r²SCAN predicts that BeCu (space group Pm-3m) (tensile axis ∥ [111], all other σ_ij = 0) has a distance between the Cu-Be neighbours that the load stretches most (at 0% tensile strain) of 2.314 Å, a distance between the Cu-Be neighbours that the load stretches most (at 1% tensile strain) of 2.337 Å, a distance between the Cu-Be neighbours that the load stretches most (at 2.5% tensile strain) of 2.372 Å, a distance between the Cu-Be neighbours that the load stretches most (at 5% tensile strain) of 2.430 Å, a distance between the Cu-Be neighbours that the load stretches most (at 7.5% tensile strain) of 2.487 Å and a distance between the Cu-Be neighbours that the load stretches most (at 10% tensile strain) of 2.545 Å.